o-HfO2 [Pca2_1, orthorhombic], nearest-neighbor Y_Hf–Y_Hf pair, charge -1, spin 1/2, about C1 symmetry, nucleus: Y with 8 O at 2.15 to 3.02 Å, part of the defect, 2.38 Å from the atom with the most spin / DD-PBE0 on HSE06 geometries (remark: this charge is never the stable one; the electron may be partly the host's own) / Voronoi spin population of the atom: -0.002 electrons
4H-CSi, nearest-neighbor F_i–Cl_C pair, 4H polytype, charge +1, spin 1/2, on the hexagonal site of C, about C1 symmetry, nucleus: Si with 4 C at 1.87 to 1.90 Å, 3.15 Å from the atom with the most spin / HSE06 / Voronoi spin population of the atom: 0.013 electrons / integrated s spin density inside the atomic PAW sphere: 0.003 electrons / p contribution to the site's PAW-sphere spin magnetisation: 0.003 electrons / d-orbital spin population in the atom's PAW sphere: 0.002 electrons